First-principles data

Formula	Space group	Case	Functional	Near-Fermi-level density of states (DOS, window half-width ≈ 0.4 eV) [states/eV per atom]	Largest single-site spin moment (m_max) [μB]	Strain energy per atom [meV atom⁻¹]	Average in-plane normal stress (+ tensile, − compressive) [GPa]
MnOTe	No. 44	under biaxial strain of +2% in the (001) plane	GGA-PBEsol	0.461	2.877	3.144	1.310